Simulation summary

Within PBEsol, Pd5 Si1 in No. 12 is found to have a ΔEf of -0.38 eV/atom.

ZnPb4S4Se in R3m was studied in r²SCAN, where its ΔEf equals -0.62 eV/atom.

Within SevenNet-l3i5 (machine-learned potential), B6 Mn2 Y1 in No. 71 is found to have a ΔEf of -0.59 eV/atom.

Within MACE-MPA-0 (machine-learned potential), Hg1 Pb3 S1 Te3 in No. 160 is found to have a ΔEf of -0.34 eV/atom.

Within SevenNet-l3i5 (machine-learned potential), Ag4 Eu1 Sn4 Sr1 in No. 99 is found to have a ΔEf of -0.37 eV/atom.

Nb2 O8 V1 W1 in No. 65 was studied in r²SCAN (remark: not the ground state), where its ΔEf equals -2.58 eV/atom.

Within PBEsol, Si4 Ti1 W1 Zr2 in No. 6 is found to have a ΔEf of -0.69 eV/atom.

Within HSE06, Ag2 Ba1 Pb1 Si1 in No. 107 (remark: doubtful: it includes the strain energy of another functional's geometry) is found to have a ΔEf of -0.25 eV/atom.

Within r²SCAN, Ni7 Pt2 in No. 189 is found to have a ΔEf of 0.05 eV/atom.

ordered PbHgS₁.₅Te₀.₅ in No. 47 was studied in TM, where its ΔEf equals -0.27 eV/atom.

Within mBEEF, Ir1 Mg1 Sc2 in No. 123 is found to have a ΔEf of -0.56 eV/atom.

Ni1 Pt5 Sb1 in No. 123 was studied in PET-OMat-S (machine-learned potential), where its ΔEf equals -0.15 eV/atom.